DFT results

Compound; Symmetry; Case; Theory; Remark; Result
4H-SiC; -; V_C, 4H polytype, charge -1, spin 1/2, on the quasi-cubic site of C, about Cs symmetry, nucleus: C with 4 Si at 1.88 to 1.89 Å, 4.79 Å from the atom with the most spin, mean of 2 alike; r²SCAN on HSE06 geometries; -; net spin on the atom (in its Voronoi cell) 0.013 electrons
polar orthorhombic HfO₂; Pca2₁, #29; C_O, charge -1, spin 1/2, on the O site with 4 Hf at a mean 2.18 Å, about C1 symmetry, nucleus: Hf with 6 O at 2.09 to 2.31 Å and 1 C at 2.21 Å, 2.21 Å from the atom with the most spin; DD-PBE0 on HSE06 geometries; the electron may be partly the host's own; net spin on the atom (in its Voronoi cell) 0.041 electrons
α-quartz SiO₂; P3₂21, #154; Y_Si, charge +1, spin 1, about C1 symmetry, nucleus: Si with 4 O at 1.60 to 1.66 Å, 1.66 Å from the atom with the most spin; DD-PBE0 on HSE06 geometries; a lower, rearranged state exists; net spin on the atom (in its Voronoi cell) 0.003 electrons
beta-Si3N4; P63/m; interstitial Fe, charge -2, spin 1, about Cs symmetry, nucleus: Fe with 4 Si at 2.29 to 2.42 Å and 3 N at 2.37 to 2.45 Å, part of the defect and with the most spin; HSE06; -; "net spin on the atom (in its Voronoi cell) 2.431 electrons; net s spin on the atom (in its PAW sphere) 0.048 electrons; net p spin on the atom (in its PAW sphere) -0.008 electrons; net d spin on the atom (in its PAW sphere) 2.310 electrons"
c-Si; -; Zn_Si-Sn_Si associate, charge -1, spin 1/2, about C3v symmetry, nucleus: Si with 4 Si at 2.35 to 2.36 Å, 5.99 Å from the atom with the most spin, mean of 3 alike; r²SCAN on HSE06 geometries; -; net spin on the atom (in its Voronoi cell) 0.013 electrons
zincblende SiGe; -; Siᵢ, an ordered alloy, charge -1, spin 1/2, about C1 symmetry, nucleus: Si with 1 Si at 2.37 Å and 3 Ge at 2.41 to 2.42 Å, 2.92 Å from the atom with the most spin; DD-PBE0 on HSE06 geometries; "the state is in doubt; probably depends on the cell's size"; net spin on the atom (in its Voronoi cell) 0.036 electrons
monoclinic ZrO2; P21/c; interstitial H next to interstitial H, charge -1, spin 1/2, about C1 symmetry, nucleus: Zr with 7 O at 2.06 to 2.28 Å, 3.32 Å from the atom with the most spin; PBEsol on HSE06 geometries; this charge is never the stable one; net spin on the atom (in its Voronoi cell) 0.044 electrons
zincblende GaP; -; V_P, charge +2, spin 1/2, about C3v symmetry, nucleus: Ga with 4 P at 2.35 to 2.40 Å, 6.84 Å from the atom with the most spin, mean of 3 alike; r²SCAN on HSE06 geometries; this charge is never the stable one; net spin on the atom (in its Voronoi cell) 0.004 electrons
HfSiO₄; I4₁/amd, #141; V_O-V_O associate, charge -1, spin 1/2, about C1 symmetry, nucleus: Si with 3 O at 1.69 to 1.70 Å, 3.02 Å from the atom with the most spin; r²SCAN on HSE06 geometries; this charge is never the stable one; net spin on the atom (in its Voronoi cell) 0.086 electrons
zincblende GaAs; F4̄3m, #216; V_Ga-O_As associate, charge 0, spin 1, about Cs symmetry, nucleus: Ga with 4 As at 2.44 to 2.47 Å, 2.44 Å from the atom with the most spin, mean of 2 alike; PBEsol on HSE06 geometries; -; net spin on the atom (in its Voronoi cell) 0.013 electrons